Calculated properties

Sc3RhSi3 (Pnma)
functional: DFT-r2SCAN
compression modulus: 127 GPa